Computed values

| formula | system | theory | remark | result |
|---|---|---|---|---|
| interstitial O atom in the vicinity of the SiO2/Si3N4 interface | 0.5 Å into the amorphous Si3N4 from interface 1, bonded to 2 Si at charge +1, bonded to 2 Si at charge -2 | HISS | one site in one model; shallow levels aren't counted; the defect moves or rebonds away from this site; its depth differs with its charge | lowest-formation-energy charge state with the Fermi level at the valence band edge of amorphous Si3N4 1 e; stable charge state at the CBM of amorphous Si3N4 -2 e |
| oxygen vacancy in amorphous Ga–Zn–O (Ga:Zn = 2:1) | mean over sites, Fermi level at the conduction band minimum, against ½O2 | HISS | a learned potential made the glass; not checked against measurements | E^f (q = +2) 5.88 eV; E^f (q = 0) 4.23 eV |
| CH2NH2* on tetragonal MoSi2(110) (Mo/Si termination) | - | optB88-vdW//rev-vdW-DF2 | the same calculation in rev-vdW-DF2 missed its lab check | reaction energy to form it from the gases CH4, NH3 and H2 0.36 eV |
| gaseous SiMe2(NMe2)2 | name: bis(dimethylamino)dimethylsilane | PBE0-D3(BJ)//ωB97X-D3(BJ) | not checked against measurements | vertical IE 7.57 eV; adiabatic ionization energy 7.01 eV |